According to HSE06, an interstitial O2 molecule in amorphous InGaZnO4 (cooled at 270 K/ps) (at a site beside a void where it rests at charge 0 as a triplet O2 molecule, with O bonded to In at 2.57 Å, and O bonded to no metal) (remark: a learned potential made the glass; not checked against measurements, and a related check on crystals missed; one site in one model) has a (0/-2) charge transition level below the CBM of 0.52 eV, a (0/-1) charge transition level below the CBM of 0.77 eV and a (-1/-2) charge transition level below the CBM of 0.27 eV.